Formula, Space group, Functional, r2SCAN gap without SOC [eV]
GaPSe₂S₂, "P222, No. 16", DFT (r2SCAN), 1.89
AlRb₂H₂F₃, "Cmmm, No. 65", DFT (r2SCAN), 5.01